DFT results

A neutral I self-interstitial (I_i) in SrI4 [P-1, triclinic] (supercell of 30 atoms) was studied in DFT (r2SCAN), where its calculated maximum gap around the Fermi energy equals 0.548 eV and its calculated electronic gap between occupied and empty levels equals 0.548 eV.
A neutral Hg self-interstitial (Hg_i) in CdHg2S2Se [C2, monoclinic] (supercell of 24 atoms) was studied in HSE06+D3(BJ), where its calculated maximum gap around the Fermi energy equals 0.975 eV and its calculated electronic gap between occupied and empty levels equals 0.975 eV.